{"formula": "(100)-oriented IrFeSb5Te surface", "sg": "C2/m", "case": "no spin", "xc": "r²SCAN", "surface formation energy [J m-2]": 0.86}
{"formula": "Mo2Ir3B5", "sg": "Imm2", "case": "(051) surface", "xc": "r²SCAN", "surface formation energy [J m-2]": 3.05}
{"formula": "(001)-oriented Lu4Li3KSi4O16 surface", "sg": "P1", "xc": "r²SCAN", "surface formation energy [J m-2]": 0.92}
{"formula": "(211)-oriented CoTaHf surface", "sg": "P4/mbm", "case": "no spin", "xc": "r²SCAN", "surface formation energy [J m-2]": 2.31}
{"formula": "(100)-oriented AlGe2Si2As surface", "sg": "Imm2", "xc": "r²SCAN", "surface formation energy [J m-2]": 1.23}
{"formula": "(10-2)-oriented MoPb3O6 surface", "sg": "P21/m", "xc": "r²SCAN", "surface formation energy [J m-2]": 0.29}
{"formula": "(10-13)-oriented VTi2C3 surface", "sg": "P63/mmc", "xc": "PBEsol", "surface formation energy [J m-2]": 2.78}
{"formula": "(100)-oriented W2LiO4I2Br3 surface", "sg": "P-1", "xc": "r2SCAN+rVV10", "surface formation energy [J m-2]": 0.10}
{"formula": "MgAl4Te7", "sg": "P21", "case": "(001) surface", "xc": "r²SCAN", "surface formation energy [J m-2]": 0.20}
{"formula": "(110)-oriented TiGa2ZnN4 surface", "sg": "I-42m", "xc": "r²SCAN", "surface formation energy [J m-2]": 1.88}
{"formula": "(11-21)-oriented SnSr2O4 surface", "sg": "P-62m", "xc": "r²SCAN", "remark": "may be polar", "surface formation energy [J m-2]": 1.07}
{"formula": "(111)-oriented CuRhDy2 surface", "sg": "Fm-3m", "xc": "r²SCAN", "surface formation energy [J m-2]": 1.26}
{"formula": "(10-11)-oriented Al3Li surface", "sg": "R-3m", "xc": "r²SCAN", "surface formation energy [J m-2]": 0.80}
{"formula": "(103)-oriented RuWB6 surface", "sg": "Imm2", "xc": "r²SCAN", "surface formation energy [J m-2]": 3.28}
{"formula": "(301)-oriented In2Pd5Li2 surface", "sg": "P4/mmm", "xc": "r²SCAN", "surface formation energy [J m-2]": 1.07}
{"formula": "(111)-oriented Te8S surface", "sg": "C2", "xc": "r²SCAN", "remark": "may be polar", "surface formation energy [J m-2]": 0.21}